DFT results

PbCo(SeO3)2 in Pna2_1 by r2SCAN+U => n-type DOS effective mass 4.1 m_e, effective density of states in the conduction band at 300 K 2.1e+20 cm^-3, spacing of the two lowest conduction bands in the spin channel of the CBM 0.01 eV, hole effective mass mp* 4.3 m_e, mh* (DOS) 3.5 m_e, effective DOS Nv (T = 300 K) 1.7e+20 cm^-3
BaLa2Se4 in Cmcm by r2SCAN+rVV10 => n-type DOS effective mass 0.72 m_e, effective density of states in the conduction band at 300 K 1.5e+19 cm^-3, gap to the next-higher conduction band 0.07 eV, hole effective mass mp* 1.4 m_e, mh* (DOS) 2.7 m_e, effective DOS Nv (T = 300 K) 1.1e+20 cm^-3
Sr2SnS3 in Immm by r2SCAN+rVV10 => n-type DOS effective mass 1.1 m_e, effective density of states in the conduction band at 300 K 3.1e+19 cm^-3, gap to the next-higher conduction band 1.08 eV, hole effective mass mp* 0.41 m_e, mh* (DOS) 2.7 m_e, effective DOS Nv (T = 300 K) 1.1e+20 cm^-3
La(SH)3 in P6_3/m by DFT (r2SCAN) => n-type DOS effective mass 1.4 m_e, effective density of states in the conduction band at 300 K 4.4e+19 cm^-3, gap to the next-higher conduction band 0.21 eV, hole effective mass mp* 0.76 m_e, mh* (DOS) 0.78 m_e, effective DOS Nv (T = 300 K) 1.7e+19 cm^-3